First-principles data

According to HSE06 on r²SCAN geometries, a Ga atom (bonded to 4 O; 3.19 Å from the defect) at interstitial H (charge +1; as a hydroxyl; nearest metals Zn at 2.3 Å, Ga at 2.4 Å, Zn at 2.8 Å, Zn at 2.9 Å and Zn at 3.1 Å) in underdense amorphous InGaZnO4 of density 5.53 g/cm³ (remark: such values missed their lab check; a learned potential made the glass; the sign means little, as η is near 1) has a quadrupole coupling C_Q of ⁷¹Ga of 9.1 MHz.